First-principles data

Rb6SbPTe8 (Amm2)
functional: r2SCAN
mean electron mass: 0.67 m_e

AuIn2Sb2 (P-1), biaxial ε_∥ = +0.75%, (001) plane
functional: PBEsol
lattice constant a: 6.550 Å
lattice constant b: 6.604 Å
lattice constant c: 6.601 Å
density: 8.972 g/cm³
mean distance to the nearest neighbour: 2.860 Å
shortest distance from In to its first shell of neighbours: 2.862 Å

zincblende ZnS (F-43m)
functional: r2SCAN
calculated band gap: 2.7 eV
observed: band gap = 3.67 eV (zinc-blende, 298 K, direct, optical absorption)

Ge2NPO (Cc), biaxial ε_∥ = +2.4%, (001) plane
functional: PBEsol
longest distance from P to its first shell of neighbours: 2.317 Å
strain normal to the (001) plane: -0.417 %

Ru3Ir (Pmm2)
functional: revPBE
calculated band gap: 0.0 eV

TiSiO4 (C2), uniaxial [001] strain of +1.5%
functional: PBEsol
volume: 19 Å³/atom

PbCd5S3Se3 (Cm)
functional: r2SCAN
energy of formation: -0.7 eV/atom

InSc2Al3N6 (Amm2)
functional: PET-OMAD-S+D3(BJ) (machine-learned potential)
remark: without LO-TO splitting
top optical phonon: 693 cm-1